Simulation summary

compound; space group; case; functional; remark; result
Bi₃SbSe₃Te₃; -; 2D slab; DFT-r2SCAN; doubtful; EA 4.76 eV
ZnMnSe₂ (10-10); P-3m1; 9.8 Å thick film; MACE-MPA-0 (machine-learned potential); -; surface energy per unit area 0.30 J/m2
rock-salt SnSb (001); -; 15.5 Å thick film; DFT-PBE; -; "mean nearest-neighbour distance 2.999 Å; slab thickness between the outermost nuclei 12.32 Å; shortest interatomic distance 2.948 Å"
Al2O3; R-3; P substituting for O, 1 in 24; DFT-PBE; -; "total spin moment m_s of the cell 0.999 Bohr magnetons; largest on-site spin moment 0.327 Bohr magnetons"
PtPdGeSi; Pm; Ir substituting for Pt (site 2 of 2), 1 in 8; DFT-PBEsol; -; "unit cell dimension a 5.667 Å; b-axis lattice constant 3.556 Å; c-axis lattice parameter 6.076 Å; average distance from the dopant site to its 10 nearest neighbors 2.676 Å; relative change in volume per atom -0.420 %"
ordered Ga₀.₄Al₀.₆As; -; (100)-oriented film, slab thickness ca. 8 Å, Miller indices {110} in the underlying cubic lattice, P substitution at the outermost As positions; PBE0@PBE; -; calculated band gap E_g 2.56 eV
Sn₂Si₅C₅; Cm; -; PET-OMat-S (machine-learned potential); -; maximum zone-centre vibrational frequency of the computational cell 1020 1/cm
Ni₇Co₂Fe₂Mn; P2/m; -; MACE-MPA-0 (machine-learned potential); -; bulk modulus K 193 GPa